Crystal, Symmetry, Case, Functional, Remark, Result
an SnS-type monolayer of SnS, -, "at +2% biaxial strain, relaxed from a polar start", HSE06 on r2SCAN+rVV10 geometries, not checked against measurements, "valence band maximum at the Γ point with respect to the top-surface vacuum level -5.235 eV; conduction-band minimum (CBM) located 0.80 of the way from Γ to Y, measured from the upper-surface vacuum level -2.880 eV"
Ge(111) surface with each outermost Ge atom capped by one Cl atom, -, -, PBEsol ΔSCF on r2SCAN+rVV10 geometries, a 3p hole stands in for the 3d one, "bulk-like Ge 3d5/2 binding energy at about 6 Å depth (vacuum-level reference, calibrated using one measured line) 35.40 eV"
"AlN(10-10), with one NH2 on each top Al and one H on each top N", -, "band of the Al-N stretch of NH2 bonded to Al and Mo (mixed with the rock of NH2 bonded to Al and Mo; wag of NH2 bonded to Al; one mode per cell) at the reacting site after the step N-H* + MoO2Cl2 → N-MoO2Cl* + HCl, 0.9 nm² cell", r2SCAN+rVV10, the product may have lower forms, harmonic normal-mode frequency 651 1/cm
zinc-blende AlAs, F-43m, "O on As's site, charge +1, O relaxed off the site", HSE06, -, O–Al distance for the 3 nearest Al atoms among the neighbors of O and of its initial site 1.93 Å; O–Al stretching force constant for the 3 nearest Al atoms among the neighbors of O and of its initial site 3.1 eV/Å²; d(O–Al) for the 4th closest Al atom among the neighbours of O and of its initial site 3.65 Å; stretching constant k(O–Al) for the 4th nearest Al among atoms neighboring O or its starting site -0.5 eV/Å²
gas-phase dissociative electron attachment e⁻ + ZnMe(vinyl) → ZnMe⁻ + C2H3, -, -, B2GP-PLYP-D3(BJ)//ωB97X-D3(BJ), not checked against measurements, thermodynamic threshold (T = 0 K) 2.70 eV
fluorinated (-111) facet of m-HfO2 carrying 18.3 F per square nanometre, -, "ligand transfer F* + AlCl3 → Cl* + AlFCl2, which hands Cl to a top Hf atom (originally bonded to 5 F and 3 O), 1.31 nm² cell", ωB97M-V//r2SCAN+rVV10, "r2SCAN+rVV10 missed its lab check on barriers; no saddle was found; other bonds change too; the starting site has a lower form; the surface is metastable, as it has a lower form", activation energy from the adsorbed state 1.66 eV
Cu3Au-type Ir3Ti, -, -, GGA-PBEsol, not checked against measurements, "ρ₀ × λ, isotropic constant electron mean free path 7.65 ×10⁻¹⁶ Ω m²"
bare Co(0001), -, "reaction Hf(NMe2)4 → Hf(NMe2)3* + NMe2* (Hf(NMe2)4 = tetrakis(dimethylamido)hafnium) at a full inhibitor layer of 3-hexyne (bound by hexyne → C6H9* + ½ H2; 3.4 per nm²), 1.47 nm² cell, gas at 10 Pa", transition-state theory on r2SCAN+rVV10, "not checked against measurements; from a constrained structure, not a true saddle; with estimated vibrations", "log10 of the frequency factor for reaction of the adsorbed molecule in s⁻¹ at 250 °C 9.9; log10 k_fwd (k_fwd in s⁻¹, adsorbed reactant) at 250 °C -24.0"
amorphous indium gallium zinc oxide (In:Ga:Zn = 2:2:1 in atomic ratio) with interstitial hydrogen, -, "charge -1, as a hydroxyl whose O is bonded to Zn at 2.00 Å, Ga at 2.01 Å, In at 2.31 Å, with the next O 2.08 Å from H", r²SCAN, a learned potential made the glass; this method's wavenumbers just missed their lab check, harmonic ν(O-H) 3561 1/cm; O–H bond length 0.975 Å; net atomic charge of H from Bader analysis 0.60 e
"indium-doped AlN, hexagonal BN-like polymorph with planarity enforced, 16.7% cation-site doping", -, "clamped to the wurtzite phase's (0001) plane at +1% biaxial strain, one quasi-random Al40In8N48 cell", HSE06 on r2SCAN+rVV10 geometries, this method missed its lab check, calculated energy gap (counting any defect levels) 3.61 eV
B2 nickel monoaluminide, -, substitutional copper on the nickel site, RPBE, not checked against measurements, "defect relaxation volume 2.2 Å^3; strain derivative of the formation energy under tensile biaxial strain in the (001) plane -14 meV/%; dE_f/dε (uniaxial stress ∥ [100], tensile ε > 0) -4 meV/%"
HCN adsorbed on Al-terminated Al3Ta(110), -, -, RPBE//rev-vdW-DF2, the same calculation in rev-vdW-DF2 missed its lab check, "adsorption energy, with more negative values meaning stronger binding -0.58 eV; formation energy (gas-phase references: CH4, NH3, H2) 2.62 eV"
W2N, I41/amd, r2SCAN structure, r2SCAN + Boltzmann transport with a constant mean free path, this method missed its lab check; the lattice has imaginary phonons at 295 K in one or more functionals, effective carrier density derived from the magnitude of the averaged Hall coefficient at 295 K 3.24 ×10²² cm⁻³; Hall mobility per nm of mean free path at 295 K 2.19 cm² V⁻¹ s⁻¹
InGaZnO4, P2/m, "Hf on In's site next to a vacancy of Ga, Ga and Zn ordered in rows, charge -1, spin 1/2, on the In site with 6 O at a mean 2.19 Å, about C1 symmetry, nucleus: O with 2 Zn at 1.96 Å and 1 Ga at 2.17 Å, with the most spin", HSE06, -, a_iso(¹⁷O) -51.1 MHz; anisotropic ¹⁷O hyperfine coupling constant b (A∥ = a + 2b) -129 MHz; quadrupolar coupling constant χ of oxygen-17 -14.4 MHz; EFG asymmetry (Vxx − Vyy)/Vzz 0.10; atomic spin population (Voronoi partitioning) 0.885 electrons; s contribution to the site's PAW-sphere spin magnetisation 0.013 electrons
first transition state for Al-O bond cleavage by F⁻ in the Al2O3 cluster model Al(OH)F(H2O)-OAl(OH)2(H2O) in water, -, "3 further explicit waters, etchant at 1 mol/L, a path on which the metal first binds the new group; at this point: Al-F forms and H transfer", B3LYP-D4/C-PCM, -, d(Al–O) for the bond to the leaving group 1.825 Å; magnitude of the imaginary vibrational frequency 154 1/cm; forming Al–F bond distance 2.416 Å; angle θ between the incipient bond and the bond to the leaving group (LG) 83 deg
gaseous AlI, -, 10 Pa in 100 Pa of N2, unimolecular rate theory on PBE0-D3(BJ), the same calculation in ωB97M-V missed its lab check on main-group rates, log10 of an upper bound on the total one-step unimolecular decomposition rate in s⁻¹ at 100 °C -42.1; log10 of an upper bound on the total one-step unimolecular decomposition rate in s⁻¹ at 200 °C -31.8; log10 of an upper bound on the total one-step unimolecular decomposition rate in s⁻¹ at 300 °C -25.1; log10 of an upper bound on the total one-step unimolecular decomposition rate in s⁻¹ at 400 °C -20.4